crystal  space group  case  method  remark  result
cubic NaSrSnBiO6  F-43m, #216  -  MS0  doubtful  electronic density of states near the Fermi level (within about 0.2 eV) 0.222 states/eV per atom
orthorhombic ZnPt4Ni2Pd2  Imm2, #44  with the lattice vectors of MgPt4Ni2Pd2  r2SCAN+rVV10  -  magnetization M 0.32 μB per atom
orthorhombic Y3NbO7  Pnma, #62  -  DD-r2SCANH  -  calculated lowest direct bandgap 5.196 eV
triclinic C14H10As4  P-1, #2  -  rVV10  without LO-TO splitting  highest optical phonon frequency at Γ 3110 cm^-1
SnGeSSe3  P21/m  +1.5% biaxial strain in the (100) plane  B1WC  -  calculated lowest direct bandgap 1.212 eV
Rb2K2AgAuSb2  Pm  -  PBEsol  -  calculated band gap 1.06 eV
hexagonal Zr3PtPdNiAl3  P-62c, #190  -  TM  doubtful: it includes the strain energy of another functional's geometry  relative energy E_rel (reference: P-6 ordering) -1.753 meV per atom
tetragonal MgZnSiAl2  I4mm, #107  +3% uniaxial strain parallel to [110]  LDA  -  reflectance R at λ = 589 nm 67.63 %; refractive index n (λ = 589 nm) 5.516; imaginary part of the refractive index at 589 nm 5.069; refractive index n (λ = 193 nm) 0.298; imaginary part of the refractive index at 193 nm 2.155
tetragonal EuSrTi2O6  I-42m, #121  -  mBEEF  -  calculated band gap 0.00 eV
monoclinic Hf2NiSi2  C2/m, #12  (001)-plane biaxial strain: -1.2%  r2SCAN  -  lattice constant a 9.550 Å; unit-cell edge length b 3.808 Å; lattice constant c 9.436 Å; density ρ 10.28 g/cm3; avg. NN distance rNN 2.437 Å; shortest bond length from Ni to its first coordination sphere 2.239 Å
orthorhombic URe2  -  -  OFR2  doubtful: it includes the strain energy of another functional's geometry  E_form 0.01 eV/atom
hexagonal Sb2Si3S9  P6_3/m, #176  (0001)-plane biaxial strain: +2%  rev-vdW-DF2  -  electron band mass 0.84 m_e
CaAuBi  P63/mmc  on the lattice of CaAgBi  r2SCAN  -  calculated band gap 0.00 eV
orthorhombic SrPdCoAl5  Imm2, #44  -  vdW-DF2  -  calculated band gap 0.00 eV
tetragonal Nb9AsO25  P4/n, #85  -1.5% uniaxial strain parallel to [110]  HSE06  -  lattice constant c 3.831 Å; density ρ 4.671 g/cm3; avg. NN distance rNN 1.820 Å; shortest bond length from Nb to its first coordination sphere 1.769 Å; longest Nb bond length in the first coordination shell 2.303 Å; average transverse strain 0.379 %
HfZrTi2Mn2Ru2  P-4m2  -  PBEsol  -  electronic density of states near the Fermi level (within about 0.2 eV) 0.795 states/eV per atom; G_VRH 81.42 GPa; Hill-averaged Young's modulus 214.4 GPa; c11 296.8 GPa; c12 174.0 GPa; c13 113.1 GPa
orthorhombic LaCu4In  Cmmm, #65  -  PBEsol  -  calculated band gap 0.00 eV
triclinic Rb2Sb2SSe3  P1, #1  -  r2SCAN  -  calculated lowest direct bandgap 1.811 eV
rhombohedral SnSeHBr  R3m, #160  -  r2SCAN+D3(BJ)  -  E_form 0.02 eV/atom
monoclinic MgHgZn2TeSe3  Cm, #8  (001) in-plane biaxial strain of +3%, no out-of-plane cell relaxation  PET-OMat-S (machine-learned potential)  -  elastic strain energy 14.08 meV per atom; ⟨σ∥⟩ (tension positive) 2.550 GPa
monoclinic BiSbSe3  C2/m, #12  -  SCAN  doubtful: it includes the strain energy of another functional's geometry  E_form -0.23 eV/atom
rhombohedral Cd3HgZn4Se8  R3m, #160  -  PET-OMat-S (machine-learned potential)  -  G_VRH 19.81 GPa; Hill-averaged Young's modulus 52.26 GPa; c11 76.76 GPa; c12 33.38 GPa; c13 30.52 GPa; c33 90.94 GPa
rhombohedral TiSiC2  R3m, #160  -  HSE06  -  calculated lowest direct bandgap 2.238 eV
triclinic C6Al2Cl10N2S4  P-1, #2  4.5 GPa  r2SCAN+rVV10  doubtful: the cell isn't fully relaxed  electron band mass 1.66 m_e